First-principles data

| crystal | method | result |
|---|---|---|
| HBr on the Al-terminated (110) surface of D0₂₃ ZrAl$_{3}$ | rev-vdW-DF2 | ΔZPE_ads 0 eV; q$_{Bader}$(ads) -0.15 e; ΔΦ upon adsorption (1 adsorbate per 1.47 nm²) 0.15 eV; highest harmonic vibrational frequency of the adsorbate 1837 1/cm |
| P(CH$_{3}$)$_{3}$ on the Al/Cu-terminated (101) facet of the θ phase of CuAl$_{2}$ | rev-vdW-DF2 | ΔZPE_ads 0.04 eV; q$_{Bader}$(ads) 0.16 e; ΔΦ upon adsorption (1 adsorbate per 1.41 nm²) -0.84 eV; highest harmonic vibrational frequency of the adsorbate 3027 1/cm |